formula; symmetry; method; result; expt.
V2Mo2O11; P1, No. 1; r2SCAN+U; "crystal density 3.96 g/cm3; decomposition energy (negative if stable) 21 meV/atom"; -
SrNiH3; P63/mmc, No. 194; DFT (r2SCAN); "crystal density 4.86 g/cm3; decomposition energy (negative if stable) 39 meV/atom; energy of cohesion 3.14 eV/atom; electronic DOS g(EF) 0.20 per eV per atom"; -
zincite (ZnO); -; DFT (r2SCAN); "crystal density 5.70 g/cm3; decomposition energy (negative if stable) -968 meV/atom; energy of cohesion 3.77 eV/atom"; density 5.61 g/cm³ (theoretical density), cohesive energy 3.77 eV per atom (four-coordinate structure)
NaSnF3; Pnma; DFT (r2SCAN); "crystal density 4.25 g/cm3; decomposition energy (negative if stable) 59 meV/atom; energy of cohesion 4.00 eV/atom"; -
Sr2RuC18H18Br6; P-1, No. 2; r2SCAN+rVV10; "crystal density 3.03 g/cm3; decomposition energy (negative if stable) 68 meV/atom; energy of cohesion 4.86 eV/atom"; -
Ca2HgSn; Fm-3m, No. 225; DFT (r2SCAN); "crystal density 5.93 g/cm3; decomposition energy (negative if stable) -45 meV/atom; energy of cohesion 2.71 eV/atom"; -
Fe3Ag3Zn2; P4/mmm, No. 123; DFT (r2SCAN); "crystal density 9.02 g/cm3; decomposition energy (negative if stable) 48 meV/atom; energy of cohesion 3.17 eV/atom; electronic DOS g(EF) 0.45 per eV per atom"; -
Ca2Zr7O16; P-1, No. 2; DFT (r2SCAN); "crystal density 5.18 g/cm3; decomposition energy (negative if stable) 63 meV/atom; energy of cohesion 7.20 eV/atom"; -
Bi2Br5Cl; Pm, No. 6; r2SCAN+rVV10; "crystal density 5.15 g/cm3; decomposition energy (negative if stable) 96 meV/atom; energy of cohesion 2.49 eV/atom"; -
ErMnCo; Imma, No. 74; DFT (r2SCAN); "crystal density 9.47 g/cm3; decomposition energy (negative if stable) 41 meV/atom; electronic DOS g(EF) 0.65 per eV per atom"; -
Mo2P; P21/m, No. 11; DFT (r2SCAN); "crystal density 8.29 g/cm3; decomposition energy (negative if stable) 13 meV/atom; electronic DOS g(EF) 0.50 per eV per atom"; -
Li2AuTaTe4; Pma2, No. 28; DFT (r2SCAN); "crystal density 5.51 g/cm3; decomposition energy (negative if stable) 22 meV/atom; energy of cohesion 3.57 eV/atom"; -
Sn4As; R-3m, No. 166; optB86b-vdW; "crystal density 6.74 g/cm3; decomposition energy (negative if stable) 38 meV/atom; electronic DOS g(EF) 0.43 per eV per atom"; -
MoZn2Al; I4/mmm, No. 139; DFT (PBEsol); "crystal density 7.40 g/cm3; decomposition energy (negative if stable) 115 meV/atom; electronic DOS g(EF) 0.58 per eV per atom"; -
RbVWO6; Cc, No. 9; DFT (r2SCAN); "crystal density 5.29 g/cm3; decomposition energy (negative if stable) 4 meV/atom; energy of cohesion 5.82 eV/atom"; -
CuO; Pbam, No. 55; r2SCAN+U; "crystal density 6.29 g/cm3; decomposition energy (negative if stable) 23 meV/atom"; CuO (monoclinic, C2/c): density 6.4 g/cm³ (298 K)